Computed values

wurtzite Al₀.₇₅Sc₀.₂₅N:Si with 6.25% cation-site substitution and 2.08% of cation sites vacant for charge compensation, (0001) film at -1% biaxial strain, one quasi-random Al32Sc12Si3N48 cell, lowest unconstrained path found for polarization reversal in 48 formula units / r²SCAN (remark: not checked against measurements) / switching barrier 68.0 meV per formula unit
polar orthorhombic (Pca21) HfO2 with Ba on 6.25% of the cation sites and Nb on 12.5% of the cation sites, stress-free, one quasi-random Hf26Nb4Ba2O64 cell, lowest unconstrained path found for polarization reversal in 32 formula units / LDA (remark: not checked against measurements; the saddle is unconfirmed) / switching barrier 23.6 meV per formula unit
polar orthorhombic HfO₂ whose cation sites are 3.12% Al and 3.12% Y, with 1.56% of the O sites vacant to compensate, stress-free, one quasi-random Hf30AlYO63 cell, uniform polarization reversal with oxygen crossing the cation planes, through Pbcm / HSE06 on r²SCAN+rVV10 geometries (remark: not checked against measurements) / switching barrier 177.0 meV per formula unit
Sr/W co-substituted Pca2₁ Hf₀.₅Zr₀.₅O₂ (Sr on 3.12% of cation sites, W on 3.12% of cation sites), stress-free, one quasi-random Hf15Zr15SrWO64 cell, lowest unconstrained path found for polarization reversal in 32 formula units / r²SCAN+rVV10 (remark: not checked against measurements; its saddle is one of uniform reversal) / switching barrier 31.1 meV per formula unit